DFT results

crystal & symmetry & functional & result \\
\hline
cubic GdNiSb & - & r²SCAN & shear modulus 57 GPa; Young's modulus of elasticity 142 GPa \\
PbBiSbTe4 & No. 160 & r²SCAN & cell volume per atom 35.0 Å³/atom \\
CeMoSi & No. 59 & r²SCAN & enthalpy of formation -0.45 eV per atom \\
AgBa2InO4 & No. 123 & HSE & computed bandgap energy 2.48 eV \\
Li2BeS2 & Ibam & r²SCAN+rVV10 & density 1.98 g/cm3; formation energy ΔEcp relative to the most competing phases 73 meV per atom; cohesive energy per atom 3.99 eV per atom \\
Mn2FeBe3 & No. 194 & r²SCAN & maximum on-site magnetic moment 3.20 Bohr magnetons; saturation magnetic polarisation Js 0.00 T; spin polarization ratio at the Fermi energy (absolute value) 0.0 % \\
LaMnGe2 & Cmcm & r²SCAN & maximum on-site magnetic moment 3.72 Bohr magnetons; saturation magnetic polarisation Js 0.00 T; spin polarization ratio at the Fermi energy (absolute value) 0.0 %; energy by which FM order is favored over the best competing order -96 meV per magnetic atom \\
Zn2(PO4)(OH) & No. 2 & GGA-PBE & computed bandgap energy 3.29 eV \\